First-principles data

oxygen-vacancy–hydrogen complex near the interface of an amorphous ZrO$_{2}$ film on amorphous Al$_{2}$O$_{3}$, distance from interface 1 into the amorphous Al$_{2}$O$_{3}$: 5.2 Å | r2SCAN (remark: one site in one model; includes a wider rearrangement of the stack; its depth differs with its charge; not checked against measurements) | binding energy versus interstitial H 4.7 Å into amorphous Al$_{2}$O$_{3}$, positive if bound, n-type limit with E$_{F}$ at the a-ZrO$_{2}$ CBM 0.32 eV